Calculated properties

* MoO2(acac)2 adsorbed on Mo(321), acac: acetylacetonate: rev-vdW-DF2 (remark: this method missed its lab check on binding energies; some starts fell apart, so it may be short-lived) ΔG of adsorption at 200 °C and a pressure of 10 Pa, harmonic adsorbate model -5.12 eV, ΔG of adsorption at 300 °C and a pressure of 10 Pa, harmonic adsorbate model -4.76 eV, ΔG of adsorption at 400 °C and a pressure of 10 Pa, harmonic adsorbate model -4.41 eV